First-principles data

| Crystal | Space group | Case | Theory | Remark | Result |
|---|---|---|---|---|---|
| MgMn3Ni4 | #229 | - | DFT-r2SCAN | - | compression modulus 141 GPa |
| MnGaB | #63 | - | DFT-r2SCAN | - | formation energy per atom -0.25 eV per atom |
| ScB | #187 | - | DFT-r2SCAN | the magnetic order is undecided | net magnetization 0.17 μ_B/atom |
| Sr2YAlO5 | #136 | - | DFT-r2SCAN | - | formation energy per atom -3.35 eV per atom |
| In4WO5 | #164 | - | DFT-r2SCAN | - | volume 14.6 A^3/atom |
| γ-VH2 | - | ISPIN = 1 | DFT-r2SCAN | - | formation energy per atom -0.24 eV per atom |
| Ti7MnAl24 | #99 | - | PBEsol+DMFT at 600 K with a fixed double counting, paramagnetic | - | band gap of the paramagnetic state from DMFT 0.0 eV; equal-time local moment from DMFT 2.94 Bohr magnetons; long-lived local magnetic moment (DMFT) 2.58 Bohr magnetons |
| B2As | #12 | - | r2SCAN+rVV10 | - | net magnetization 0.00 μ_B/atom |
| ScGe3N5 | Pbca | - | DFT-r2SCAN | - | net magnetization 0.00 μ_B/atom |
| BPO4 | #20 | - | DFT-r2SCAN | - | shear elastic modulus 79 GPa; Young's modulus 159 GPa |
| Ti2V3P5 | #187 | - | r2SCAN+rVV10 | - | net magnetization 0.00 μ_B/atom |
| Ta2O5(CO2) | #1 | - | r2SCAN+rVV10 | - | formation energy per atom -2.50 eV per atom |
| L21 Ru2TiSn | - | - | DFT-r2SCAN | - | compression modulus 225 GPa |
| CoMn2O5 | #4 | - | r2SCAN+U | - | volume 10.2 A^3/atom |
| CaNiScO4 | #13 | - | DFT-HSE06 | - | formation energy per atom -2.58 eV per atom |
| Co2Ni3In | #8 | - | DFT-r2SCAN | - | formation energy per atom -0.05 eV per atom |
| BaCaS2 | Fd-3m | - | DFT-r2SCAN | - | theoretical density 3.60 g/cc; decomposition energy ΔEd (compound minus competing phases) 52 meV/atom; atomization energy per atom 4.90 eV per atom |
| YHf3N5 | #194 | - | DFT-r2SCAN | - | calculated minimum direct band gap 2.23 eV |
| BaTh2P2Se2 | #82 | - | r2SCAN+rVV10 | - | compression modulus 74 GPa |
| Cu3AlO6 | C2/m | - | DFT-r2SCAN | - | theoretical density 5.37 g/cc; decomposition energy ΔEd (compound minus competing phases) 59 meV/atom; atomization energy per atom 4.47 eV per atom; D(EF) 0.09 per eV per atom |
| zircon-type ScVO4 | #141 | - | the RPA on two polymorphs | - | RPA correction to ΔE relative to the starting polymorph 0.0 meV/atom; RPA energy relative to the starting structure 0.0 meV/atom |
| U3N5 | #14 | - | DFT-r2SCAN | - | maximum local magnetic moment 0.91 Bohr magnetons; magnetization 0.31 T; energy of the lowest non-ferromagnetic order relative to the ferromagnetic state 5 meV per magnetic atom |
| CuTiTeO5 | #2 | - | r2SCAN+rVV10 | - | volume 12.4 A^3/atom |
| CsCl-type TiRe(310) slab | - | - | DFT-r2SCAN | - | work function 3.78 eV |